Computed values

- hexagonal Mo₂ReSe₈Ti in P6̄m2, No. 187: rev-vdW-DF2 volume per atom 20.8 Å3/atom
- orthorhombic AlAsBN in Pmm2, No. 25: PBE+D3(BJ) formation enthalpy -0.26 eV per atom
- RuNiCu2 in Cm, +1% biaxial strain in the (100) plane: DFT (PBE) volume per atom 12.4 Å3/atom
- monoclinic AlGa₂P₃ in Cc, No. 9, uniaxially strained by +0.75% along [001]: DFT (PBEsol) volume per atom 20.3 Å3/atom